compound	symmetry	theory	result
Y₃Cu₆Sn₅	Immm	DFT-r2SCAN	formation energy -0.4 eV per atom
Sr₂Ni(SeO₃)₂Cl₂	P2₁/c	r2SCAN+U	electron mass (along b) 48 m_e
NaTlOsF₆	P312	r2SCAN shifted to the HSE06 gap	refractive index at long wavelengths 1.57; electronic permittivity 2.47; refractive index at 589 nm 1.62; birefringence at long wavelengths 0.005; birefringence at 589 nm 0.021; onset of direct absorption at 1 per μm 2.29 eV
KLaTiS₄	P2₁/m	DFT-HSE06	calculated least direct gap 3.10 eV; calculated band gap with spin-orbit coupling 3.03 eV